Calculated properties

According to DFT-PBEsol, CaPt2Zn4 (P4_2/mnm) has a crystal density of 9.86 g/cm^3, a formation energy with respect to competing phases of -1 meV per atom and a DOS at the Fermi level of 0.30 per eV per atom. At the r²SCAN+rVV10 level, CuBi3 (R-3m) shows a theoretical energy gap of 0.0 eV. At the DFT-r2SCAN level, interstitial Au in ScAl3N4 (Cm) (remark: with the framework broken) shows a single-atom gold binding energy in the host of -6.27 eV. According to DFT-r2SCAN, the Sr3Ga2O6 (1 0 0) surface (P2_1/c) has a surface energy of 0.5 J/m^2. According to DFT-r2SCAN, Zr8N (P-3m1) (nonmagnetic calculation) has a crystal density of 6.42 g/cm^3, a cohesion energy of 6.04 eV/atom and a DOS at the Fermi level of 0.629 per eV per atom. According to DFT-r2SCAN, CsAu3In4 (Pnma) (nonmagnetic calculation) has a theoretical energy gap of 0.0 eV. At the DFT-r2SCAN level, YZr4N4 (I4/m) shows a ΔHf of -1.7 eV/atom. At the DFT-r2SCAN level, the K2Dy4Cu4Se9 (2 0 -1) surface (C2/m) shows a surface energy of 0.4 J/m^2.